Simulation summary

formula, symmetry, case, method, remark, result
o-Hf₀.₅Zr₀.₅O₂(100) on a-SiO₂, -, Hf atom (bonded to 6 O at 2.08 to 2.19 Å; 2.2 Å from the defect's centre; 3.5 Å into the orthorhombic Hf0.5Zr0.5O2 from the interface) at an O vacancy (charge +1; spin moment 1 μB; 4.5 Å into the orthorhombic Hf0.5Zr0.5O2 from the interface) in a stack, PBEsol ΔSCF on HSE06 geometries, "atoms' shifts narrowly missed their lab check; one small model of the interface; the alloy is an ordered stand-in; includes a move of the unpaired electrons, which photoemission may not show; the frozen core made Hf's shifts 21% too large in test molecules", "ΔE_B^final(Hf 4f), screening term only, vs. the same atom without the defect -0.32 eV"
hexagonal GaN, -, "substitutional Ir on the Ga site (Ir_{Ga}), charge -1, spin 3/2, about C3v symmetry, nucleus: Ga with 4 N at 1.90 to 1.96 Å, 3.19 Å from the atom with the most spin, mean of 6 alike", r²SCAN on HSE06 geometries, -, ⁶⁹Ga quadrupolar coupling constant C_Q -12.8 MHz; Voronoi spin population of the atom 0.016 electrons
β-phase Si₃N₄ (0001) surface with areal densities of 6.0 NH₂/nm² and 6.0 NH/nm², -, "band of the symmetric C-H stretch of CH3 bonded to C (2 modes per cell) at the reacting site after the step Ru(dmbd)(CO)3 → Ru(dmbd)(CO)2* + CO (dmbd = 2,3-dimethylbutadiene), cell area 1.5 nm²", r²SCAN+rVV10, such values missed their lab check in r2SCAN+rVV10; the product may have lower forms, intensity-weighted average harmonic wavenumber 3004 cm⁻¹; anharmonic wavenumber ν̃_anh (Morse approximation) 2875 cm⁻¹; harmonic frequency ω of the deuterated analog (D for H) 2163 cm⁻¹
"one Mn atom on free-standing pristine monolayer h-BN, at 6% biaxial tension", -, transition-state structure for through-plane migration across the sheet, r²SCAN+rVV10, -, distortion energy of the sheet 6.35 eV
clean wurtzite ZnO(101̄0), -, "ordered monolayer of the thiol C2H6S (R-SH → RS* + H*, R = ethyl, H* on a surface anion), areal density 2.98 nm⁻², 1-molecule supercell", optB88-vdW on rev-vdW-DF2 geometries, not checked against measurements, reaction energy per molecule relative to the uncoated surface and gas-phase molecules (negative = favorable) -2.13 eV
reaction Ru(dmbd)(CO)3(g) + 2 HCHO(g) → Ru(s) + 3 C2H2(g) + 5 CO(g) + 4 H2(g), -, "dmbd: 2,3-dimethylbutadiene", rev-vdW-DF2, "this method missed its lab check, putting depositions too far uphill", reaction energy without zero-point or thermal corrections 11.39 eV; reaction free energy at 200 °C with each gas at 1 bar 4.12 eV; reaction free energy at 300 °C with each gas at 1 bar 2.85 eV; reaction free energy at 400 °C with each gas at 1 bar 1.58 eV
the gas-phase dissociative ionization e⁻ + AlMe2(NC4H8) → AlMe2⁺ + NC4H8 + 2 e⁻, -, ligand: pyrrolidino, ωB97M-V//ωB97X-D3(BJ), not checked against measurements, reaction threshold energy from thermochemistry at 0 K 10.10 eV
reactant complex (RC) of the protolysis TiCl₄(g) + CH₃SH(g) → Ti(CH₃S)Cl₃(g) + HCl(g), -, singlet spin state, ωB97X-D3(BJ), -, d(H–Cl) for the bond formed by the reaction 3.18 Å; H-Cl MBO (bond formed on reaction) 0.00
polar orthorhombic HfO₂, #29, "C–N complex (C_{O}–N_{O}), most stable configuration of each charge state", HSE06, the supercell may bias an open shell's anisotropy; not checked against measurements, "formation energy sensitivity to equibiaxial tensile strain in the (001) plane for the defect with charge 0, ∂E_form/∂ε -322 meV/%; formation energy change per unit tensile strain under [100] uniaxial stress, defect charge 0 -129 meV/%"
interstitial O near the interface of Al2O3 on cation-terminated In0.5Ga0.5As(001), -, "3.0 Å into the In0.5Ga0.5As from interface 2, the lower cation-terminated (001) face of In0.5Ga0.5As against Al2O3, bonded to 1 As + 1 Ga at charge 0, bonded to 2 Al + 1 Ga at charge -2", HSE06, one site in one model; its depth differs with its charge, "spin-only total magnetic moment of the supercell, charge state -2 0.00 μ_B; nearest-neighbour distance of the O atom (O–Al), q = -2 1.834 Å; IAO charge of the O atom, charge state -2 -0.87 e"
wurtzite BeO, P63mc, "As on O's site, neutral, 1 unpaired electron, averaged over directions", r²SCAN + T-matrix and Boltzmann transport, this method missed its lab check; leaves out scattering by the defect's spin or reorientation, "lattice thermal conductivity at 300 K for a defect concentration of 1 × 10¹⁷ cm⁻³ 352 W/mK; lattice thermal conductivity κ_L (300 K, 1e18 defects/cm³) 342 W/mK; lattice thermal conductivity κ_l (300 K, 1e19 defects/cm³) 274 W/mK; lattice contribution to the thermal conductivity at 300 K with 1 × 10²⁰ defects per cm³ 114 W/mK; κ_ph (T = 300 K, n_def = 1 × 10²¹ cm⁻³) 27.2 W/mK"
"SiH₃CH₃* dissociation to SiH₂CH₃* + H* on the Si-terminated (011) surface of MnP-type RhSi, axes ordered b < a < c, with a precoverage of 12.6 Si per nm²", -, surface cell area 1.58 nm², RPBE//rev-vdW-DF2, not checked against measurements; the search may have missed a lower arrangement of the layer, "energy change of the surface reaction, each species adsorbed on its own -0.74 eV"